Calculations on TiO2:Pb,Ta (α-PbO2 type, 1 Pb_Ti + 2 Ta_Ti per 16 f.u.) (energetically preferred among sampled configurations, mechanically free, P1 structure) with r2SCAN+rVV10 (remark: not checked against measurements; the α-PbO2-type cell is partly reconstructed; the α-PbO2-type cell's phonons weren't tested) yield an average length of the bonds to lead of 2.372 Å, an ECN of Pb of 6.2, an average length of the bonds to tantalum of 2.001 Å, an ECN of Ta of 5.9, an average length of the bonds to titanium of 1.939 Å and an ECN of Ti of 5.4.